[HSE06 ΔSCF] SiO2/4H-SiC(11-20) structure after nitridation, Si atom (bonded to 1 H at 1.80 Å and 4 C at 1.89 to 1.93 Å; bonded to the added H; 5.3 Å into the 4H-SiC from the interface) at interstitial H (charge -1; 6.8 Å into the 4H-SiC from the interface) in a stack (remark: atoms' shifts narrowly missed their lab check; one small model of the interface; the frozen core made Si's shifts 12% too large in test molecules): Si 2p core-level shift relative to the mean binding energy inside defect-free 4H-SiC = -0.66 eV
[r²SCAN] amorphous InGaZnO4 generated with a cooling rate of 3 K/ps, O atom (bonded to 2 In and 1 Zn; 2.63 Å from the defect) at an O vacancy with one H 2.3 Å away (charge -1; as H on metal; the missing O was bonded to 2 In and 1 Ga; the metals nearest to the vacant site are Ga at 1.4 Å, In at 1.8 Å, In at 2.2 Å, Ga at 3.3 Å and Zn at 3.5 Å) (remark: such values missed their lab check; a learned potential made the glass; metals trap two of the electrons, and in HSE06 such forms are almost never as stable as charge +1): ¹⁷O quadrupole coupling constant (C_Q) = 4.73 MHz, asymmetry parameter η of the electric field gradient tensor = 0.32
[DD-PBE0 on HSE06 geometries] HZO (space group Pc, No. 7), yttrium substitutional on hafnium adjacent to a lanthanum substitutional on hafnium (Y_Hf–La_Hf), polar orthorhombic phase, Hf and Zr in alternate (001) planes, charge -1, spin 1/2, about C1 symmetry, nucleus: Zr with 7 O at 2.04 to 2.30 Å, 4.04 Å from the atom with the most spin (remark: this charge is never the stable one; the isotropic part is numerically unsure by about 3 MHz; the isotropic part lacks core polarization): a_iso(⁹¹Zr) = -15.2 MHz
[HSE06] W_Zn-H complex near the a-HfO2/a-InGaZn4O7 interface, 0.3 Å into the amorphous HfO2 from interface 1 (remark: one site in one model; includes a wider rearrangement of the stack; the passivant doesn't stay bonded at the defect; not checked against measurements): passivation reaction energy at the midgap Fermi level of amorphous InGaZn4O7, chemical potential set by H2 molecules (negative if exothermic) = -1.34 eV